{"formula": "orthorhombic (Pca2_1) Hf0.5Zr0.5O2(111) ferroelectric capacitor with Ru(0001) electrodes at zero bias", "case": "6 cation planes thick, ordered alloy, at -2% biaxial strain, hcp Ru strained to fit the film, abrupt single-domain model, polarization counted from cubic fluorite", "xc": "r2SCAN+rVV10", "remark": "this method missed its lab check; includes any change in the interface's bonding", "electron barrier with polarization pointing away from the electrode minus that with it pointing toward the electrode [eV]": -0.23, "switching-induced shift of the electron injection barrier, extrapolated to a thick film (P away from minus toward the electrode) [eV]": -0.21, "effective screening length of the electrodes [Å]": -0.026}
{"formula": "atomic H adsorbed on amorphous Al2O3 with 7.2 F per nm²", "case": "adsorbate loading of 0.90 per nm²", "xc": "r2SCAN+rVV10", "remark": "one small patch, and a learned potential made the glass; the surface is metastable, as it has a lower form", "substrate deformation energy E_def,sub [eV]": 1.80, "adsorbate-surface interaction energy relative to the deformed fragments [eV]": -2.68, "adsorption energy contribution from nonlocal vdW correlation [eV]": -0.05, "zero-point energy change upon adsorption (ΔZPE) [eV]": 0.31, "highest harmonic vibrational frequency of the adsorbate [cm-1]": 3218}